Calculated properties

According to hybrid DFT (HSE06), a pair made of a nitrogen-for-oxygen substitution and a barium-for-hafnium substitution in monoclinic hafnium oxide (charge +2, spin 1/2, on the O site with 3 Hf at a mean 2.08 Å, about C1 symmetry, nucleus: Ba with 9 O at 2.32 to 3.16 Å and 1 N at 2.85 Å, part of the defect, 2.85 Å from the atom with the most spin) (remark: the isotropic part lacks core polarization) has an isotropic ¹³⁷Ba hyperfine coupling a of 15.5 MHz and an anisotropic ¹³⁷Ba hyperfine parameter b (A∥ = a + 2b) of 2.30 MHz.